Task: estimate the r2SCAN+rVV10 result for the reaction SiH2* → SiH* + H* (decomposition of an adsorbed fragment; the group's H moves to a surface Ge atom that is bonded to its site) bridging neighbouring atoms of two dimers in one row (Ge and Ge) on otherwise clean Ge(001)-2×1 with in-plane strain ε∥ = −3.0% (2.41 nm² surface cell) (remark: a state with two lone dangling bonds may have a lower, spin-polarized form).
Answer: length of the new H-Ge bond in the product 1.54 Å